Computed values

With PET-OMat-S (machine-learned potential), we obtain for Al3GaAs4 [P-4m2, #115] a directionally averaged lattice thermal conductivity κL at 300 K of 36.26 W m-1 K-1, a lattice thermal conductivity perpendicular to the c axis at 300 K of 38.63 W m-1 K-1, a lattice thermal conductivity in the c direction at 300 K of 31.52 W m-1 K-1 and a directionally averaged lattice thermal conductivity at 300 K without isotope scattering of 36.57 W m-1 K-1.
Calculations on MgCaPt2Al2 [P-3m1] with MACE-MPA-0 (machine-learned potential) yield an isotropic shear modulus μ (Hill approximation) of 33.39 GPa, a Hill Young's modulus EH of 85.68 GPa, a c11 of 156.5 GPa, a c12 of 76.92 GPa, a c13 of 35.54 GPa and a c33 of 64.34 GPa.
Calculations on Ga2AlSbAs2 [Cm] with GGA-PBEsol yield an isotropic shear modulus μ (Hill approximation) of 37.24 GPa, a Hill Young's modulus EH of 93.39 GPa, a Poisson's ratio (Hill) of 0.254, an empirically estimated Vickers hardness of 5.623 GPa and a longitudinal wave speed cL in a polycrystal of 4.794 km s⁻¹.
Calculations on chalcopyrite AgGaS2 [I-42d] with GGA-PBEsol yield a lowest zone-centre optic mode frequency (negative when imaginary) of 34.96 1/cm, a directionally averaged lattice thermal conductivity κL at 300 K of 1.708 W m-1 K-1 and a lattice thermal conductivity perpendicular to the c axis at 300 K of 1.790 W m-1 K-1. As measured, AgGaS2 (I-42d) has a thermal conductivity of 0.015 W/(cm K), or 1.5 W/(m K) (chalcopyrite) and a thermal conductivity of 1.5 W/(m K) (in the basal plane, 293 K).